Simulation summary

formula & space group & case & functional & remark & result \\
\hline
LiNa$_{2}$PSe$_{4}$(100) surface & I$\bar{4}$ & film 14.2 angstroms in thickness & AM05 & - & conduction band minimum below the vacuum level 3.54 eV \\
Ga$_{2}$IrVZr$_{4}$ & I4/mmm & - & SevenNet-0 (machine-learned potential) & - & bulk modulus B 127 GPa \\
6R-TaSe2 & R3m & Al substituting for Ta (site 1 of 2), 1 in 8 & rVV10 & - & substitution energy E$_{sub}$ 0.55 eV \\
Al$_{2}$TiCl$_{8}$ & C2/c & - & optPBE-vdW & - & largest local spin magnetic moment μ$_{spin}$ 1.595 μB \\
Cu2Al5 & I4/mmm & (110) surface, 9.9 Å film & HSEsol & doubtful: it includes the strain energy of another functional's geometry & surface energy 1.22 J/m² \\
CoFe$_{2}$(10$\bar{1}$0) surface & P$\bar{3}$m1 & film 13.7 angstroms in thickness & HSE06 & doubtful: it includes the strain energy of another functional's geometry & surface energy 2.62 J/m² \\
SnCu$_{4}$SiS$_{6}$ & Cm & - & PET-OMat-S (machine-learned potential) & - & transverse wave speed c$_{T}$ in a polycrystalline solid 2.685 km s⁻¹; Debye characteristic temperature from elastic data 334.3 K \\
CrAsTe(100) surface & Pca2$_{1}$ & film 12.6 angstroms in thickness & HSE12 & - & conduction band minimum below the vacuum level 4.65 eV \\
CdPbSTe & R3m & - & PBEsol & - & formation energy -0.39 eV atom⁻¹ \\
Sc$_{4}$C$_{3}$ & I$\bar{4}$3d & As incorporated on the C sublattice, 1-in-12 replacement & MACE-MPA-0 (machine-learned potential) & - & substitution energy E$_{sub}$ -1.00 eV \\
AlGaPdLa(11$\bar{2}$0) surface & R3m & film 8.5 angstroms in thickness & BLYP & - & WF 3.02 eV \\
AgPd$_{2}$W(110) surface & P4/mmm & film 5.9 angstroms in thickness & HSE06 & - & density of electronic states g(E) within roughly 0.2 eV on either side of the Fermi level 0.358 states/eV per atom \\
Zn$_{4}$BeTe$_{5}$ & R3m & Li incorporated on the Zn sublattice (site 3 of 4), 1-in-16 replacement & r2SCAN & - & unit-cell edge length a 4.249 Å; c-axis length 52.50 Å; average nearest-neighbor distance at the 4-coordinate dopant site 2.653 Å; per-atom volume change ΔV/V$_{0}$ -0.164 % \\
Ru$_{3}$Cu$_{2}$O$_{8}$ & C2/m & - & r2SCAN & - & volume per atom 10.8 A^3/atom \\
TiZr$_{2}$Hf$_{2}$Se$_{10}$ & P3m1 & - & r2SCANh & - & calculated maximum gap around the Fermi energy 0.749 eV; calculated ε(lowest unoccupied) − ε(highest occupied) 0.749 eV \\
Cu$_{2}$PtPd$_{2}$ & Pm & - & r2SCAN & - & density of electronic states g(E) within roughly 0.4 eV on either side of the Fermi level 0.797 states/eV per atom \\